HSEsol predicts that tetragonal In-Tl-Bi compound InTlBi2 in I-42d, no. 122 has a calculated VBM–CBM gap of 0.00 eV.